Q: What does LDA give for AuIn (No. 74)?
A: The density of states within about 0.2 eV of the Fermi level is 0.283 states/eV per atom and the mean Fermi velocity is 10.22 10⁵ m/s.

Task: estimate the GGA-PBE result for copper indium oxide (No. 160).
Answer: density of states within about 0.2 eV of the Fermi level 0.403 states/eV per atom and mean Fermi velocity 1.832 10⁵ m/s

Q: What does LAK give for TaNbSe5 (No. 38) (at 1.5 GPa)?
A: The density of states within about 0.2 eV of the Fermi level is 0.548 states/eV per atom.

Task: estimate the GGA-PBEsol result for zinc phosphide (No. 224).
Answer: density of states within about 0.2 eV of the Fermi level 0.126 states/eV per atom

Task: estimate the GGA-PBE result for HfNb3Si4 (No. 25).
Answer: density of states within about 0.2 eV of the Fermi level 0.483 states/eV per atom

Q: What does RPBE give for AgCuIn (No. 156)?
A: The density of states within about 0.2 eV of the Fermi level is 0.281 states/eV per atom.

Q: What does GGA-PBE give for TiNbGe2Si2 (No. 5) (+0.8% biaxial strain in the (100) plane)?
A: The density of states within about 0.2 eV of the Fermi level is 0.306 states/eV per atom, the energy relative to the unstrained cell is 1.858 meV/atom and the mean in-plane stress, positive in tension is 2.514 GPa.

Task: estimate the GGA-PBE result for HfZrWC (No. 187).
Answer: density of states within about 0.2 eV of the Fermi level 0.897 states/eV per atom